Computed values

Cl-terminated Si(100)-(2×1) (one Cl per dimer atom), Sn atom (in C4H12N2Sn; bonded to 2 N, and to 2 Cl of the surface) of reacted Sn(NMe2)4 (split into C4H12Cl2N2Sn (with Cl2 from the slab, with no bond to the surface) and 2 × C2H6N (on Si)), coverage 0.85 per nm²; r2SCAN+rVV10 (remark: other products may be lower); r(Sn-N): 2.02 Å; minimum Sn–Cl bond distance to the substrate: 2.38 Å; longest Sn–Cl(surf) bond length: 2.42 Å; perpendicular height above the outermost heavy atom of the adsorbate-free substrate: 1.7 Å